DFT results

Calculations on Co2RhNi3Mg6 [Immm] with PBEsol yield a density of electronic states g(E) within roughly 0.4 eV on either side of the Fermi level of 0.915 states/eV per atom, a Hill shear modulus of 57.12 GPa, an E_VRH of 145.3 GPa, a Poisson's ratio from the Hill-averaged bulk and shear moduli of 0.272, an isotropic aggregate V_P of 5.753 km/s and a S-wave velocity of the polycrystalline material of 3.222 km/s.
With PBEsol, we obtain for tetragonal Fe2AlGe [P4/mmm, No. 123] a density of electronic states g(E) within roughly 0.4 eV on either side of the Fermi level of 0.881 states/eV per atom, a spin polarization P close to the Fermi level of -9.29 %, a maximum zone-centre phonon frequency ω_max of the modelled cell of 404.7 cm^-1, a largest atomic spin magnetic moment of 0.090 μB and an excess enthalpy over a mechanical mixture of Pm-3m FeAl and Pm-3m FeGe of -61.73 meV atom⁻¹.
Calculations on Mo3GaC2 [P63/mmc] with r2SCAN+SOC yield a density of electronic states g(E) within roughly 0.4 eV on either side of the Fermi level of 0.651 states/eV per atom.
With BLYP, we obtain for tetragonal Y6Pd2LiHg3 [I4mm, No. 107] a density of electronic states g(E) within roughly 0.4 eV on either side of the Fermi level of 0.794 states/eV per atom.
With AM05, we obtain for monoclinic TaNb2Ru6Pt3 [C2/m, No. 12] a density of electronic states g(E) within roughly 0.4 eV on either side of the Fermi level of 0.755 states/eV per atom.
With AM05, we obtain for NbV3W2 [P3m1] a density of electronic states g(E) within roughly 0.4 eV on either side of the Fermi level of 1.145 states/eV per atom.
With PBEsol, we obtain for rhombohedral PtF3 [R-3c, No. 167] a density of electronic states g(E) within roughly 0.4 eV on either side of the Fermi level of 0.550 states/eV per atom.
Calculations on monoclinic Hf3TaSe6Te2 [P2/m, No. 10] with r2SCAN yield a density of electronic states g(E) within roughly 0.4 eV on either side of the Fermi level of 0.283 states/eV per atom.
Calculations on RuSn2 [I4/mcm] with TM yield a density of electronic states g(E) within roughly 0.4 eV on either side of the Fermi level of 0.655 states/eV per atom.
Calculations on monoclinic NbPd2 [C2/m, No. 12] with vdW-DF3-opt2 yield a density of electronic states g(E) within roughly 0.4 eV on either side of the Fermi level of 0.640 states/eV per atom.
With WC, we obtain for Al2AuCu9 [P-3m1] a density of electronic states g(E) within roughly 0.4 eV on either side of the Fermi level of 0.297 states/eV per atom.
Calculations on orthorhombic Mg2MnHf3Ir6 [Immm, No. 71] with HSEsol yield a density of electronic states g(E) within roughly 0.4 eV on either side of the Fermi level of 0.095 states/eV per atom, a spin polarization P close to the Fermi level of 40.46 % and a largest atomic spin magnetic moment of 4.340 μB.
With PBEsol, we obtain for tetragonal Zr3RuPt2 [P4/mmm, No. 123] a density of electronic states g(E) within roughly 0.4 eV on either side of the Fermi level of 0.781 states/eV per atom and a maximum zone-centre phonon frequency ω_max of the modelled cell of 222.3 cm^-1.
With LDA, we obtain for hexagonal Hf2Zr3TiN6 [P-62m, No. 189] a density of electronic states g(E) within roughly 0.4 eV on either side of the Fermi level of 0.294 states/eV per atom.
With LDA, we obtain for monoclinic SrTaP2O8 [C2/m, No. 12] (-1% (001) biaxial strain) a density of electronic states g(E) within roughly 0.4 eV on either side of the Fermi level of 0.431 states/eV per atom.
Calculations on orthorhombic Pt2SO [Fmmm, No. 69] with LDA yield a density of electronic states g(E) within roughly 0.4 eV on either side of the Fermi level of 0.220 states/eV per atom.